Computed values

Compound; Space group; Case; Functional; Remark; Result
Sb2Se2Te; R-3m, No. 166; -; r2SCAN+D3(BJ); without LO-TO splitting; highest phonon wavenumber at q = 0 (without LO–TO splitting) 198 1/cm
ZnNa2KH5; Immm, No. 71; -; PBEsol; -; atomic volume 12.7 Å³/atom
LaInSc2Te2; P4mm; -; r2SCAN; -; "lattice parameter along the a axis 4.473 angstrom; length of lattice vector c 8.371 angstrom; density ρ 5.937 g/cm^3; mean nearest-neighbour distance 3.038 angstrom; average distance from La to its 5 nearest neighbors 3.390 angstrom"
Ti4C; I41/amd; -; LAK; -; density of states within about 0.2 eV of the Fermi energy 1.011 states/eV per atom
AlTaCd2B8; P6/mmm, No. 191; at the lattice parameters of Mg2TaAlB8; rev-vdW-DF2; -; density of states within about 0.4 eV of the Fermi energy 0.161 states/eV per atom
Sc2CS; R3m, No. 160; (0001) in-plane biaxial strain of +2%; PBEsol on HSE06 bands with spin–orbit coupling; doubtful; "isotropically averaged hole mobility (T = 300 K) 103.0 cm2/V·s; mean μ_p within the strained plane at T = 300 K 17.08 cm2/V·s; hole mobility μ_h normal to the plane of strain at 300 K 275.0 cm2/V·s"
AlAuTi; P6_3/mmc, No. 194; -; PBEsol; -; atomic volume 15.9 Å³/atom
TaNb2Mo; Immm; -; PBEsol; -; "density of states within about 0.2 eV of the Fermi energy 0.926 states/eV per atom; Fermi-surface average of v_F 4.913 10⁵ m/s; shear modulus (VRH average) 57.58 GPa; E_VRH 158.4 GPa; intraband plasma frequency ω_p (isotropic average) 7.001 eV; product of resistivity and electron mean free path, averaged over directions 6.399 10⁻¹⁶ Ω m²"